Simulation summary

NbSe2Br2 (#12) was studied in HSE, where its computed E_g equals 1.90 eV.